First-principles data

C (R-3m), +2.4% shear strain between [1-100] and [11-20] by r²SCAN+rVV10 -> mean distance to the closest neighbouring atom 1.407 Å, shortest bond length from C to its first coordination sphere 1.407 Å, first-shell C bond distance (max.) 1.428 Å
Pd3Cu2 (R-3m), on the lattice of Ni3Cu2 by DFT (PBEsol) -> mean distance to the closest neighbouring atom 2.389 Å, average Pd-site bond length (12 nearest neighbors) 2.512 Å
Ba2Cu3In9Sr (Fmm2), with the lattice vectors of Ba2SrAu3In9 by r2SCAN meta-GGA -> mean distance to the closest neighbouring atom 2.898 Å, average Cu-site bond length (5 nearest neighbors) 2.741 Å
Co2Pt3 (C2/m), with the lattice vectors of Co2Ni3 by DFT (PBEsol) -> mean distance to the closest neighbouring atom 2.408 Å, average Pt-site bond length (12 nearest neighbors) 2.455 Å
CuF2KPb2S2 (P-4m2), with the lattice vectors of Pb2AgCuS2F2 by r2SCAN meta-GGA -> mean distance to the closest neighbouring atom 2.592 Å, average K-site bond length (8 nearest neighbors) 2.763 Å
Ca3LaSe4 (Cmmm), with the lattice vectors of Sr3LaSe4 by r2SCAN meta-GGA -> mean distance to the closest neighbouring atom 3.097 Å, average Ca-site bond length (6 nearest neighbors) 3.101 Å
AgCd2GaS4 (Pm), with the lattice vectors of AgCd2GaSe4 by r2SCAN meta-GGA -> mean distance to the closest neighbouring atom 2.436 Å, average S-site bond length (4 nearest neighbors) 2.617 Å
Au2Sb3 (P6_3/mmc), with the lattice vectors of Au2Bi3 by DFT (PBEsol) -> mean distance to the closest neighbouring atom 2.944 Å, average Sb-site bond length (first coordination sphere) 3.005 Å
rock-salt AsIn (Fm-3m), with the lattice vectors of InP by r2SCAN meta-GGA -> mean distance to the closest neighbouring atom 2.748 Å, average As-site bond length (6 nearest neighbors) 2.748 Å
BrHILa (P3m1), with the lattice vectors of LuHBrI by r²SCAN+D3(BJ) -> mean distance to the closest neighbouring atom 2.638 Å, average La-site bond length (3 nearest neighbors) 2.206 Å
Co4FeNi2 (R3m), ε_biax = -1.5% in the (0001) plane, all other strains zero by DFT (PBEsol) -> mean distance to the closest neighbouring atom 2.413 Å, shortest bond length from Ni to its first coordination sphere 2.413 Å, first-shell Ni bond distance (max.) 2.452 Å
Hf2PtS6 (R-3), on the lattice of Hf2PtSe6 by r²SCAN+D3(BJ) -> mean distance to the closest neighbouring atom 2.465 Å, average S-site bond length (3 nearest neighbors) 2.522 Å